DFT results

Crystal	Space group	System	Theory	Remark	Result	measured
MoSeTe	P6₃mc	pressure: 4 GPa	rev-vdW-DF2	without LO-TO splitting	maximum zone-center phonon frequency (no LO-TO splitting) 323 1/cm	-
ordered Zr₀.₂₅Ti₀.₇₅WSi₂	Pm	under uniaxial strain of -0.75% in the [100] direction	GGA-PBE	-	first-shell Si bond distance (max.) 3.019 Å; average lateral strain 0.244 %	-
Nb₂WHf₂N₅	Immm	-	WC	-	density of states N(E) averaged over approximately EF ± 0.2 eV 0.405 states/eV per atom	-
alpha-quartz GeO2	P3221	-	rigid-ion Morse (force field)	-	bulk elastic modulus 10 GPa	bulk modulus 39.1 GPa (α-quartz)
ordered Sn₀.₂₅Ge₀.₂₅Si₀.₅O₂	Imm2	-	rigid-ion Morse (force field)	-	minimum optical phonon frequency ω_min at the Γ point (imaginary modes negative) -207.8 1/cm	-
YKS₂	R3̄m	pressure: 2 GPa	GGA-PBE	-	minimum optical phonon frequency ω_min at the Γ point (imaginary modes negative) 111.8 1/cm	-
Al₂Ga₃N₂As₃	R3m	-	GGA-PBE	-	density of states N(E) averaged over approximately EF ± 0.2 eV 0.068 states/eV per atom	-
cubic cesium tin bromide	Pm3̄m	+2.4% biaxial strain in (111), no Poisson relaxation	GGA-PBEsol	-	harmonic mean of the directional hole effective masses 0.048 mₑ; avg. in-plane stress (+ = tension) 1.027 GPa	-
Ti₂CN	R3̄m	[0001]–[112̄0] shear strain: +6.75%	GFN1-xTB (tight binding)	-	energy difference ΔE with respect to the unstrained lattice 15.76 meV/atom; shearing stress 7.816 GPa	-
B2 CoAl	Pm-3m	-	SCAN	-	density of states N(E) averaged over approximately EF ± 0.2 eV 0.343 states/eV per atom; mean carrier speed at the Fermi energy 2.882 10⁵ m/s	-
Al₃Ga₃N₅P	Cm	(001)-plane biaxial strain: -1.5%	GGA-PBEsol	-	volume 12.0 Å3/atom	-
tantalum pentoxide	Cmmm	(001)-plane biaxial strain: -0.8%	LDA	-	calculated band gap 2.08 eV	unstrained Ta2O5 (phase not stated): band gap 4.0 eV (approximate)